| Crystal | Space group | Case | Theory | Lowest optical-branch frequency at the BZ center (negative for an imaginary mode) [cm-1] |
|---|---|---|---|---|
| S₃Se₂Sn₄Sr | Immm, No. 71 | - | PET-OMAD-S (machine-learned potential) | -64.80 |
| BSb₂Ti₆ | P6̄2m, No. 189 | - | MACE-MPA-0 (machine-learned potential) | 101.3 |
| NiSi₂Zr₂ | Immm, No. 71 | - | HSE06 | 147.4 |
| TiPdSi | P-62m | - | MACE-MPA-0 (machine-learned potential) | 104.2 |
| Ba₃Lu₂O₇ | I4/mmm, No. 139 | +2% equibiaxial strain in (110), other strain components zero | MACE-MPA-0 (machine-learned potential) | 32.67 |
| MoPd₃ | P6₃/mmc, No. 194 | - | r²SCAN | 91.90 |
| MgHg3SeTe2S | Pm | - | PBEsol | 16.25 |
| CdSe₃TeZn₃ | Cm, No. 8 | +1.5% strain applied along the [001] axis | Stillinger-Weber (force field) | 68.94 |